Simulation summary

crystal, space group, theory, electron effective mass [m_0]
Nb9WO25, "C2, monoclinic", HSE06, 0.80
Cs2Cu2HfTe4, "C222, orthorhombic", r2SCAN+rVV10, 0.54
Li5YS4, Immm, r²SCAN, 0.57
Lu(OH)3, "R-3, rhombohedral", r²SCAN, 0.48
NiTiAsO6, "P-31c, trigonal", r2SCAN+U, 3.90
C11H14O2S, "P21, monoclinic", r2SCAN+rVV10, 1.90
C3H8N4O2S, "P21/c, monoclinic", r2SCAN+rVV10, 7.30
Sr2OIBr, "C2/m, monoclinic", r2SCAN+rVV10, 0.38
LiAg2BrCl2, "Cmc21, orthorhombic", r2SCAN+rVV10, 0.42
Ag2Sc2PaS6, "C2/m, monoclinic", r²SCAN, 3.40
double perovskite Ca2CoTeO6, -, r2SCAN+U, 0.55
Na2Cr(AsO4)(CO3), "P21/m, monoclinic", r2SCAN+U, 2.20